{"formula": "h-boron nitride", "sg": "P6₃/mmc, no. 194", "case": "Mg_{B}–O_{N}, at the measured lattice, charge -1, spin 1/2, about Cs symmetry, nucleus: N with 3 B at 1.43 to 1.48 Å, 1.48 Å from the atom with the most spin, mean of 2 alike", "xc": "HSE06 hybrid DFT", "¹⁴N isotropic hyperfine coupling constant [MHz]": 10.5, "¹⁴N anisotropic hyperfine constant b (A∥ = a + 2b) [MHz]": 1.90, "e²Qq/h (¹⁴N) [MHz]": -0.52, "η_Q": 0.69, "local spin population from Voronoi analysis [electrons]": 0.045, "N_s↑ − N_s↓ in the atom's PAW sphere [electrons]": 0.003}
{"formula": "wurtzite Al0.75Sc0.25N with Si on 6.25% of the cation sites and compensating vacancies on 2.08% of the cation sites", "case": "(0001) film at -1% biaxial strain, one quasi-random Al32Sc12Si3N48 cell, uniform polarization reversal through the layered hexagonal structure", "xc": "DFT (PBEsol)", "remark": "the same calculation in r2SCAN+rVV10 missed its lab check; real films switch at far lower fields", "homogeneous-switching coercive field from the path's steepest slope, forward [MV/cm]": 27.5, "intrinsic E_c from the steepest slope of the path (backward) [MV/cm]": 28.6}
{"formula": "reactant complex of the gas-phase ligand exchange PtH(CH3)2Cp + AlH3 → PtH2(CH3)Cp + AlH2(CH3)", "case": "singlet", "xc": "PBE0-D3(BJ)//ωB97X-D3(BJ)", "remark": "not checked against measurements", "relative enthalpy at 298 K (vs. separated reactants) [kJ mol⁻¹]": -59.4}
{"formula": "Mo(PF₃)₆ adsorbed on NH-precovered Mo(110) with 6.8 NH per nm²", "case": "1.75 nm² cell", "xc": "rev-vdW-DF2", "longest intra-adsorbate Mo-P bond length [Å]": 2.38, "longest intra-adsorbate F-P bond length [Å]": 1.58}